Calculated properties

Ir at the Σ3 (111)[1-10] symmetric tilt grain boundary in bcc Mo, one solute atom per 0.69 nm² by PBEsol (remark: the same calculation in r2SCAN missed its lab check) => segregation energy from a substitutional site in bulk Mo (negative if bound) (most stable site) -1.38 eV